Simulation summary

- In2Ga6Se7S [P3m1], -0.5% biaxial strain in the (0001) plane: HSE06+D3(BJ) computed smallest direct gap 1.681 eV, energy relative to the unstrained cell 0.454 meV/atom, mean in-plane stress, positive in tension -0.601 GPa
- Hg$_{3}$S$_{2}$Se [P31m, trigonal], at the lattice parameters of Cd$_{3}$S$_{2}$Se: r²SCAN0 computed smallest direct gap 1.098 eV
- Cd$_{3}$SeTe$_{3}$Zn [R3m, rhombohedral]: DFT (r2SCAN) computed smallest direct gap 0.584 eV
- CdO$_{6}$SeZr [P312, trigonal], at the lattice parameters of CdTiSeO$_{6}$: B1WC computed smallest direct gap 3.607 eV